{"formula": "clean gold (111) surface", "case": "ordered monolayer of the carboxylic acid C19H38O2 (R-COOH → RCOO* + ½ H2, R = octadecyl), coverage 5.49 molecules nm⁻², 2 per surface cell", "xc": "rev-vdW-DF2", "remark": "without the herringbone reconstruction", "no. of gauche bonds in tails [per cell]": 0, "⟨N_bonds⟩ (molecule–surface) [per molecule]": 2, "average length of the bonds between the molecule's oxygen and surface gold [Å]": 2.23}